Calculated properties

the reaction AlH(CH3)2* → AlH(CH3)* + CH3* on Al-terminated θ-CuAl2(001) precovered with 9.6 Cl per nm², 1.46 nm² cell / harmonic transition-state theory on r²SCAN+rVV10//rev-vdW-DF2 (remark: the same calculation in rev-vdW-DF2 missed its lab check on clean surfaces' barriers; the surface itself rearranges; the layer rearranges into a higher form than its reference, and a lower one may exist; the layer has a lower arrangement that the search missed; the barrier may be too high, as the path starts above the reactants' lowest state; may include a further rebuilding of the surface) / lg(k_fwd/s⁻¹) at 200 °C: -2.7 / lg(k_fwd/s⁻¹) at 300 °C: -0.3 / lg(k_fwd/s⁻¹) at 400 °C: 1.4
surface reaction SiCl₄(ads) → SiCl₃(ads) + Cl(ads) on Co/Si-terminated CoSi(100) initially covered with PF₃ at 3.4 per nm², simulation cell of 1.17 nm² in the surface plane / r²SCAN+rVV10//rev-vdW-DF2 (remark: the same calculation in rev-vdW-DF2 missed its lab check on clean surfaces' barriers; any barrier to entering the layer is left out; DFT didn't follow the whole path; the slab's lower magnetic state isn't used) / apparent activation energy relative to the gas-phase reactant: -0.39 eV
bixbyite In₂O₃, nearest-neighbor N(O)–Zn(In) pair, defect charge +3, C1 point symmetry / PBEsol at r²SCAN's lattice / interatomic distance d_N–O from the defect N, averaged over 2 adjacent O atoms: 1.339 Å
MgSiO₃ (amorphous), one Kr atom, site of lowest insertion energy in one supercell, nearest atom of the unperturbed glass 2.61 Å from its center, tightest contact Kr–Mg 2.64 Å / rev-vdW-DF2 on r²SCAN+rVV10 geometries (remark: not checked against measurements; a learned potential made the glass; bonds of the glass change) / incorporation energy relative to the isolated gas species (negative if bound): 0.84 eV
the gas-phase protolysis Pt(MeCp)(CH3)3 + CH3SH → Pt(CH3S)(MeCp)(CH3)2 + CH4 / PW6B95-D3(BJ)//ωB97X-D3(BJ) (remark: the same calculation in ωB97M-V missed its lab check on activation energies) / activation enthalpy at 298 K relative to the separated reactants on the singlet surface: 131.2 kJ/mol
Ni-covered Ni₂Al₃(10-11) surface with Al termination (atomic Ni adlayer), simulation cell of 1.21 nm² in the surface plane / optB88-vdW//rev-vdW-DF2 (remark: not checked against measurements) / integral formation energy per adsorbate at 0.8 nm⁻², Ni(s) reference: -0.13 eV / integral formation energy per adsorbate at 4.1 nm⁻², Ni(s) reference: -0.24 eV / integral formation energy per adsorbate at 6.6 nm⁻², Ni(s) reference: -0.21 eV / integral formation energy per adsorbate at 8.3 nm⁻², Ni(s) reference: -0.20 eV / integral formation energy per adsorbate at 10.8 nm⁻², Ni(s) reference: -0.18 eV / integral formation energy per adsorbate at 12.4 nm⁻², Ni(s) reference: -0.17 eV
the transition state of the gas-phase ligand exchange Rh(Me-amd)(CO)2 + Zn(C2H5)2 → Rh(C2H5)(CO)2 + Zn(Me-amd)(C2H5), singlet path; Me-amd: N,N'-dimethylacetamidinate / ωB97X-D3(BJ) / length of the Rh-N bond being cleaved: 2.05 Å / Mayer bond index of the breaking Rh···N bond: 0.62 / length of the Zn-C bond being cleaved: 2.03 Å / Mayer bond index of the breaking Zn···C bond: 0.86 / r_Rh–C (forming bond): 2.69 Å / Rh–C Mayer bond order (forming bond): 0.20
Na-Y co-doped wurtzite ZnO with 8.33% Na and 8.33% Y on the cation sites, zero stress, single Zn₄₀Na₄Y₄O₄₈ SQS, lowest-energy unconstrained switching path found, 48 f.u. reversed / HSE06 on r²SCAN+rVV10 geometries / calculated energy gap (at the transition state): 2.67 eV
1T-HfS₂ (P-3m1), point defect Bi(Hf) / HSE06 (remark: may be too shallow; a less sure level; this method missed its lab check on levels) / FWHM at room temperature of the luminescence from electron capture by a centre of charge 0: 0.31 eV
ZrSi2 (Cmcm), Sn migration by the vacancy mechanism, on Si's site, paired with a vacancy of Si, axes c < a < b / PBEsol on r²SCAN geometries (remark: not checked against measurements; activation energies built on it missed their lab check) / in-plane migration barrier, (010) plane: 0.92 eV / upper bound on the 3D migration barrier: 2.35 eV / energy of the highest solute–vacancy exchange transition state above the lowest-energy solute–vacancy pair: 0.51 eV
intact O₂ molecule in the interstitial space of amorphous In–Ga–Zn oxide (In/Ga/Zn = 2/1/3), void-adjacent site where it sits as triplet O₂ in charge state 0, one O not bonded to any metal, the other bonded to Zn at 2.39 Å / HISS (remark: a learned potential made the glass; not checked against measurements, and a related check on crystals missed; one site in one model; includes a lasting rearrangement of the glass) / (2-/0) defect level below the bottom of the conduction band: 1.24 eV / (1-/0) defect level below the bottom of the conduction band: 1.35 eV / (2-/1-) defect level below the bottom of the conduction band: 1.12 eV
SiH₃ adsorbed on the silicon-terminated (112) face of tetragonal WSi₂ already carrying 7.2 silicon adatoms per square nanometer, simulation cell of 1.24 nm² in the surface plane / rev-vdW-DF2 (remark: this method missed its lab check on clean surfaces; the surface itself rearranges) / ΔE_f [SiH₄(g)/H₂(g) reference]: -0.70 eV